AlAsCdSe (R3m, no. 160), temperature: 300, bands: hse06, carriers: electrons, doping: 19 | AMSET without the carriers' screening of phonons (r2SCAN's bands fitted to HSE06's, with spin-orbit coupling) | μ_n at 300 K from AMSET 596 cm2/V·s | AMSET electron mobility along the second-best axis at 300 K 588 cm2/V·s | relative contribution of polar optical phonons to electron scattering in the pure crystal at 300 K 97 % | Fröhlich scattering rate for electrons in the pristine material at 300 K 21.2 per ps | AMSET carrier mobility at an n-type doping level of 10¹⁹ cm⁻³ and T = 300 K 274 cm2/V·s | electron conductivity σ_n at 300 K (10¹⁹ electrons/cm³, AMSET) 438 S/cm
α-AlLiO2, temperature: 300, carriers: electrons, doping: 19 | AMSET in r2SCAN | μ_n at 300 K from AMSET 128 cm2/V·s | Seebeck coefficient calculated with AMSET at 300 K and an electron concentration of 10¹⁹ cm⁻³ -187 uV/K | n-type PF_max at 300 K calculated with AMSET 4.6 μW/(cm K²)
Ba2O5Sc2 (Ima2, no. 46), temperature: 300, carriers: electrons, doping: 19 | AMSET in r2SCAN with spin-orbit coupling | μ_n at 300 K from AMSET 25 cm2/V·s | Seebeck coefficient calculated with AMSET at 300 K and an electron concentration of 10¹⁹ cm⁻³ -212 uV/K | n-type PF_max at 300 K calculated with AMSET 3.5 μW/(cm K²)
BiO6ScSr2 (P2_1/c, no. 14) | AMSET without the carriers' screening of phonons (r2SCAN's bands fitted to HSE06's, with spin-orbit coupling) | μ_n at 300 K from AMSET 35 cm2/V·s | n-type PF_max at 300 K calculated with AMSET 2.8 μW/(cm K²) | Seebeck coefficient calculated with AMSET at 300 K and an electron concentration of 10¹⁹ cm⁻³ -242 uV/K | maximum n-type thermoelectric figure of merit at 300 K for an assumed κ_L 0.08 | AMSET electron mobility along the second-best axis at 300 K 36 cm2/V·s | Fröhlich scattering rate for electrons in the pristine material at 300 K 73.5 per ps
SbSiTe3 (R-3, no. 148), temperature: 300, bands: hse06, carriers: electrons, doping: 19 | AMSET without the carriers' screening of phonons (r2SCAN's bands fitted to HSE06's, without spin-orbit coupling) | μ_n at 300 K from AMSET 514 cm2/V·s | AMSET electron mobility along the second-best axis at 300 K 683 cm2/V·s | relative contribution of polar optical phonons to electron scattering in the pure crystal at 300 K 94 % | Fröhlich scattering rate for electrons in the pristine material at 300 K 20.8 per ps | AMSET carrier mobility at an n-type doping level of 10¹⁹ cm⁻³ and T = 300 K 261 cm2/V·s | electron conductivity σ_n at 300 K (10¹⁹ electrons/cm³, AMSET) 418 S/cm
Cd2SSe (P3m1, no. 156) | AMSET without the carriers' screening of phonons (r2SCAN's bands fitted to HSE06's, with spin-orbit coupling) | μ_n at 300 K from AMSET 295 cm2/V·s | n-type PF_max at 300 K calculated with AMSET 2.4 μW/(cm K²) | Seebeck coefficient calculated with AMSET at 300 K and an electron concentration of 10¹⁹ cm⁻³ -95 uV/K | maximum n-type thermoelectric figure of merit at 300 K for an assumed κ_L 0.07 | AMSET electron mobility along the second-best axis at 300 K 289 cm2/V·s | Fröhlich scattering rate for electrons in the pristine material at 300 K 36.6 per ps
Ag2SiTe4Zn (I-42m, no. 121) | AMSET without the carriers' screening of phonons (r2SCAN's bands fitted to HSE06's, with spin-orbit coupling) | μ_n at 300 K from AMSET 845 cm2/V·s | n-type PF_max at 300 K calculated with AMSET 8.4 μW/(cm K²) | Seebeck coefficient calculated with AMSET at 300 K and an electron concentration of 10¹⁹ cm⁻³ -120 uV/K | maximum n-type thermoelectric figure of merit at 300 K for an assumed κ_L 0.16 | AMSET electron mobility along the second-best axis at 300 K 886 cm2/V·s | Fröhlich scattering rate for electrons in the pristine material at 300 K 14.6 per ps
GaLaSe2 (R-3m, no. 166), temperature: 300, bands: hse06, carriers: electrons, doping: 19 | AMSET without the carriers' screening of phonons (r2SCAN's bands fitted to HSE06's, with spin-orbit coupling) | μ_n at 300 K from AMSET 16 cm2/V·s | AMSET electron mobility along the second-best axis at 300 K 19 cm2/V·s | relative contribution of polar optical phonons to electron scattering in the pure crystal at 300 K 99 % | Fröhlich scattering rate for electrons in the pristine material at 300 K 175.8 per ps | AMSET carrier mobility at an n-type doping level of 10¹⁹ cm⁻³ and T = 300 K 15 cm2/V·s | electron conductivity σ_n at 300 K (10¹⁹ electrons/cm³, AMSET) 24 S/cm
BaCdO2 (Pnma, no. 62), temperature: 300, carriers: electrons, doping: 19 | AMSET in r2SCAN with spin-orbit coupling | μ_n at 300 K from AMSET 92 cm2/V·s | Seebeck coefficient calculated with AMSET at 300 K and an electron concentration of 10¹⁹ cm⁻³ -134 uV/K | n-type PF_max at 300 K calculated with AMSET 3.4 μW/(cm K²)
Ca4O5Sr (I4/m, no. 87), temperature: 300, carriers: electrons, doping: 19 | AMSET in r2SCAN with spin-orbit coupling | μ_n at 300 K from AMSET 50 cm2/V·s | Seebeck coefficient calculated with AMSET at 300 K and an electron concentration of 10¹⁹ cm⁻³ -276 uV/K | n-type PF_max at 300 K calculated with AMSET 19.7 μW/(cm K²)
Ga2MgN4Si (Pmn2_1, no. 31), temperature: 300, carriers: electrons, doping: 19 | AMSET in r2SCAN with spin-orbit coupling | μ_n at 300 K from AMSET 639 cm2/V·s | Seebeck coefficient calculated with AMSET at 300 K and an electron concentration of 10¹⁹ cm⁻³ -133 uV/K | n-type PF_max at 300 K calculated with AMSET 5.7 μW/(cm K²)
tetragonal chalcocite (Cu2S) | AMSET without the carriers' screening of phonons (r2SCAN's bands fitted to HSE06's, with spin-orbit coupling) | μ_n at 300 K from AMSET 392 cm2/V·s | n-type PF_max at 300 K calculated with AMSET 9.0 μW/(cm K²) | Seebeck coefficient calculated with AMSET at 300 K and an electron concentration of 10¹⁹ cm⁻³ -163 uV/K | maximum n-type thermoelectric figure of merit at 300 K for an assumed κ_L 0.22 | AMSET electron mobility along the second-best axis at 300 K 388 cm2/V·s | Fröhlich scattering rate for electrons in the pristine material at 300 K 14.6 per ps
CaSnSr (Pnma, no. 62), temperature: 300, bands: hse06, carriers: electrons, doping: 19 | AMSET without the carriers' screening of phonons (r2SCAN's bands fitted to HSE06's, with spin-orbit coupling) | μ_n at 300 K from AMSET 158 cm2/V·s | AMSET electron mobility along the second-best axis at 300 K 62 cm2/V·s | relative contribution of polar optical phonons to electron scattering in the pure crystal at 300 K 98 % | Fröhlich scattering rate for electrons in the pristine material at 300 K 44.1 per ps | AMSET carrier mobility at an n-type doping level of 10¹⁹ cm⁻³ and T = 300 K 128 cm2/V·s | electron conductivity σ_n at 300 K (10¹⁹ electrons/cm³, AMSET) 205 S/cm
Bi2TeS2 (R-3m) | AMSET without the carriers' screening of phonons (r2SCAN's bands fitted to HSE06's, with spin-orbit coupling) | μ_n at 300 K from AMSET 352 cm2/V·s | n-type PF_max at 300 K calculated with AMSET 3.7 μW/(cm K²) | Seebeck coefficient calculated with AMSET at 300 K and an electron concentration of 10¹⁹ cm⁻³ -103 uV/K | maximum n-type thermoelectric figure of merit at 300 K for an assumed κ_L 0.10 | AMSET electron mobility along the second-best axis at 300 K 502 cm2/V·s | Fröhlich scattering rate for electrons in the pristine material at 300 K 36.9 per ps
Ba3CeTe7 (Imm2) | AMSET without the carriers' screening of phonons (r2SCAN's bands fitted to HSE06's, with spin-orbit coupling) | μ_n at 300 K from AMSET 91 cm2/V·s | n-type PF_max at 300 K calculated with AMSET 11.5 μW/(cm K²) | Seebeck coefficient calculated with AMSET at 300 K and an electron concentration of 10¹⁹ cm⁻³ -277 uV/K | maximum n-type thermoelectric figure of merit at 300 K for an assumed κ_L 0.30 | AMSET electron mobility along the second-best axis at 300 K 34 cm2/V·s | Fröhlich scattering rate for electrons in the pristine material at 300 K 63.6 per ps